Calculated properties

crystal	space group	system	functional	average volume per atom [Å^3/atom]
ThTiB4	Cmmm	-	PET-MAD-S 1.6 (machine-learned potential)	11.2
CoNi2Si6	I4/mmm	at p = 3 GPa	CHGNet 0.3.0 (machine-learned potential)	12.8